Q: What does r²SCAN+rVV10 give for a free-standing (10-10) film of 6 cation layers cut from wurtzite (P63mc) AlN (2×1 cell, with 2 NH3 taken up on each face per 31 Å² cell) (remark: not checked against measurements)?
A: The ⟨d_bond⟩ in cation layer 1 from the surface (both faces averaged) is 1.877 Å, the ⟨d_bond⟩ in cation layer 2 from the surface (both faces averaged) is 1.888 Å and the ⟨d_bond⟩ in cation layer 3 from the surface (both faces averaged) is 1.888 Å.

Task: estimate the LAK result for TlMg2Li in Fm-3m (r2SCAN-relaxed structure) (remark: the lattice has imaginary phonons at 295 K in one or more functionals).
Answer: vF (Fermi-surface average) 8.72 ×10⁵ m/s

Task: estimate the PBEsol ΔSCF on r²SCAN+rVV10 geometries result for a C atom (bonded to 2 H and 2 C) of gaseous 1-isopropylcyclopentadiene (iPrCpH) (isolated molecule).
Answer: C 1s binding energy (referenced to the vacuum level, calibrated to one measured line) 290.68 eV and C 1s core-level shift with respect to C bound to 4 H atoms in gaseous CH4 -0.16 eV

Task: estimate the r²SCAN + T-matrix and Boltzmann transport result for interstitial F in zinc-blende BP in F-43m (charge +1, no free-carrier scattering) (remark: this method missed its lab check on dopants that give free carriers; rough, as an atom is too loosely held to be harmonic; its structure depends on the supercell's size).
Answer: lattice thermal conductivity (LTC) with 1 × 10^17 defects/cm^3 at T = 300 K 472 W/(m K), phonon thermal conductivity at 300 K and a defect density of 1 × 10¹⁸ cm⁻³ 462 W/(m K), kL (300 K, defect conc. 1e19 cm⁻³) 403 W/(m K), κph (T = 300 K, N_def = 1 × 10²⁰ cm⁻³) 246 W/(m K) and lattice thermal conductivity at 300 K for a defect concentration of 1 × 10²¹ cm⁻³ 97.0 W/(m K)

Q: What does r²SCAN+rVV10 give for the reaction N-H* + BCl3 → N-BCl2* + HCl on amorphous Si2N2O substrate exposing 1.7 NH2, 3.4 OH and 3.4 NH sites per square nanometer (A = 1.18 nm² per cell) (remark: this method missed its lab check on barriers; includes a surface proton's move; its edge-sharing tetrahedra may be unusually reactive; one patch of a glass that a learned potential made; the slab has a lower form)?
A: The reaction barrier from the adsorbed state is 0.73 eV.

Q: What does r²SCAN give for an In atom (bonded to 6 O; 3.90 Å from the defect) at interstitial H (charge +1; as a hydroxyl; nearest metals Zn at 2.4 Å, In at 2.7 Å, Ga at 2.8 Å, In at 2.8 Å and Zn at 3.0 Å) in amorphous 5:1:3 indium-gallium-zinc oxide (remark: not checked against measurements; a learned potential made the glass; without the cell's charged background, about 0.2 eV higher per unit of positive charge; with the core hole its sign may differ)?
A: The initial-state indium 1s core-electron binding energy minus its mean value in the film without defects is 0.21 eV and the initial-state chemical shift of the In 1s XPS binding energy from the same atom's defect-free value is 0.01 eV.

Task: estimate the LDA result for perovskite-phase SrTiO3 with 1 indium substituted for titanium and 1 hydrogen interstitial for every 4 formula units (most favorable arrangement found, cell and ions relaxed, space group P1, referred to pseudo-cubic axes a ≤ b ≤ c) (remark: not checked against measurements; the cell is polar, so this may be a frozen ferroelectric's response; omits the quantum motion that keeps real SrTiO3 non-polar; includes local shifts around the defects).
Answer: formal-charge ionic polarization 12.8 μC cm⁻²

Q: What does transition-state theory on PBE0-D3(BJ) give for the gas-phase reaction ZnMe(NHEt) → ZnHMe + HN=CHMe (remark: not checked against measurements)?
A: The log10(k∞/s⁻¹) at 200 °C is -5.3, the log10(k∞/s⁻¹) at 300 °C is -2.0 and the log10(k∞/s⁻¹) at 400 °C is 0.3.

Q: What does transition-state theory on HSE06-D3(BJ)//r²SCAN+rVV10 with a ωB97M-V cluster correction give for the etch step (*O)3Si(CF3) + HF(g) → (*O)2SiF(CF3) + *OH (HF breaking the Si-O back bond) on α-cristobalite SiO2(101) with 4.9 single silanols per nm² (1.63 nm² cell) (remark: r2SCAN+rVV10 missed its lab check on barriers)?
A: The log10 of the reaction rate per free site in s⁻¹ from the gas phase at 1 Torr and 25 °C is -14.9, the log10 of the reaction rate per free site in s⁻¹ from the gas phase at 1 Torr and 250 °C is -7.5, the log10 of the reaction rate per free site in s⁻¹ from the gas phase at 1 Torr and 600 °C is -3.5, the log10(k/s⁻¹) for barrier crossing from the adsorbed state at 25 °C is -12.3, the log10(k/s⁻¹) for barrier crossing from the adsorbed state at 250 °C is -1.8 and the log10(k/s⁻¹) for barrier crossing from the adsorbed state at 600 °C is 3.8.

Q: What does r²SCAN give for a freestanding [001]-oriented nanowire, 1.26 nm in diameter, of NiSi in Pnma (modeled as a periodic Ni29Si29 cell of 58 atoms) (remark: not checked against measurements; partly reconstructed from the ideal cut)?
A: The formation energy per atom relative to the parent bulk crystal at 0 K is 0.482 eV atom⁻¹ and the effective surface energy γ_eff at 0 K (excess energy per nominal area) is 2.04 J m⁻².

Q: What does r²SCAN give for a sodium-on-zirconium substitution in ZrO2 in P42/nmc (remark: the spin is unsure)?
A: The no. of unpaired electrons for defect charge +3 is 2, the no. of unpaired electrons for defect charge -1 is 0.0 and the no. of unpaired electrons for defect charge -3 is 0.0.

Task: estimate the ωB97M-V//ωB97X-D3(BJ) result for gaseous GaCl2(NH3) (name: amminedichlorogallium) (remark: not checked against measurements).
Answer: vertical ionization energy 7.99 eV, adiabatic ionization potential 6.64 eV, VEA 1.40 eV, adiabatic electron affinity (AEA) with the anion as a loose complex of fragments 2.47 eV and VDE of the anionic complex of weakly interacting fragments 3.98 eV